DFT results

GGA-PBEsol run on BaGa₂GeO₆ (R3̄, #148) finished: C33 = 179.6 GPa, C44 = 24.49 GPa, VRH Poisson's ratio = 0.302, isotropic aggregate V_P = 5.783 km/s, aggregate shear-wave velocity V_S = 3.078 km/s, Debye temperature derived from elastic moduli = 427.0 K
HSE run on Mn2CoPtNi2 (P4mm) finished: calculated electronic band gap = 0.00 eV
M08-HX run on Cd₅HgS₅Te (P3m1, #156) finished: calculated electronic band gap = 2.58 eV
WC run on Ga₂Sc₃N₅ (I4/mmm, #139), in the unit cell of Ga₂Al₃N₅ finished: mean density of states in a window of roughly ±0.2 eV centred on E_F = 0.015 states/eV per atom
MN12-L run on Ba₃WO₆ (Fm3̄m, #225), external pressure of 15 GPa finished: calculated min. direct gap = 3.266 eV
GGA-PBEsol run on Ti₄MoAl₃ (P4/mmm, #123), in the unit cell of Ti₄MoRu₃ finished: mean density of states in a window of roughly ±0.2 eV centred on E_F = 0.874 states/eV per atom
r²SCAN run on CuAuLi₈ (I4₁/a, #88), biaxially strained by +0.5% in the (001) plane finished: mean density of states in a window of roughly ±0.4 eV centred on E_F = 0.344 states/eV per atom
vdW-DF-cx run on 1T''-VTe₂, biaxially strained by +1% in the (010) plane finished: mean density of states in a window of roughly ±0.2 eV centred on E_F = 0.614 states/eV per atom
LDA run on GaAlSb2 (Cm) (remark: doubtful: it includes the strain energy of another functional's geometry) finished: formation energy from the elements = 0.02 eV atom⁻¹
GGA-PBEsol run on MgFeCl₆ (R3̄, #148), antiferromagnetic order between adjacent (101̄0) planes finished: ρ_calc = 3.032 g/cm³, mean nearest-neighbour distance = 2.265 angstrom
GGA-PBEsol run on LiHg₂GaTe₄ (I4̄, #82) finished: C33 = 46.76 GPa, C44 = 16.34 GPa, VRH Poisson's ratio = 0.332, isotropic aggregate V_P = 2.847 km/s, aggregate shear-wave velocity V_S = 1.429 km/s, Debye temperature derived from elastic moduli = 150.9 K
MS-B86bl run on Ti2NbMn3 (P4/mmm), -2.25% uniaxial strain along [001], other dimensions held (remark: doubtful: the k-mesh, or the interpolation on it, may be too coarse) finished: mean density of states in a window of roughly ±0.2 eV centred on E_F = 0.952 states/eV per atom
GGA-PBEsol run on Co2BC3 (Fmmm) finished: ρ_calc = 5.984 g/cm³, mean nearest-neighbour distance = 1.681 angstrom, unit-cell parameter a = 5.216 angstrom, lattice constant b = 7.768 angstrom, unit-cell parameter c = 9.025 angstrom, average Co-site bond length (4 nearest neighbors) = 2.083 angstrom
vdW-DF run on BaRhO₆I (P312, #149) finished: directional harmonic mean hole mass ⟨1/m_h*⟩⁻¹ = 1.797 m_e
RPA@r²SCAN run on NbNi3 (P63/mmc) finished: formation energy from the elements = -0.26 eV atom⁻¹ [experiment: NbNi3 (δ): formation enthalpy = -130 kJ/mol]
TASK run on In₂ZrCl₆ (P3̄1m, #162) finished: directional harmonic mean hole mass ⟨1/m_h*⟩⁻¹ = 0.700 m_e
GGA-PBEsol run on Fe₂Ir₄GaAl (P4/mmm, #123) finished: formation energy from the elements = -0.32 eV atom⁻¹
PBE0-1/3 run on MgCd2HgS4 (I-42m), +0.8% uniaxial strain along [100] finished: calculated min. direct gap = 3.380 eV, median ħω of optical transitions = 8.226 eV
vdW-DF2 run on Ag₃Sn₂Sb (P4/mmm, #123) finished: formation energy from the elements = 0.18 eV atom⁻¹
HSE06+BSE run on C₂H₆Hg (P2₁/c, #14), +2.25% shear, axes [001] and [010] finished: E_b (lowest direct exciton) = 1.332 eV, E_opt (first bright exciton) = 4.538 eV, RI at 589 nm (incl. excitons) = 1.899
HSE run on CdMg₇S₆Se₂ (P3m1, #156), biaxially strained by +2% in the (0001) plane finished: calculated electronic band gap = 3.41 eV
GGA-PBEsol run on InGa₂AlSb₄ (Fmm2, #42) finished: median ħω of optical transitions = 2.825 eV, energy relative to the ordered I4̄ structure = 2.302 meV per atom
HSE run on CsHgScF₆ (P312, #149) finished: V/N = 21.4 Å3/atom
HSE run on Co6Cu3AlIn2 (C2/m) finished: mean density of states in a window of roughly ±0.4 eV centred on E_F = 0.253 states/eV per atom, spin polarization around the Fermi energy = 0.09 %, maximum local spin moment = 1.803 Bohr magnetons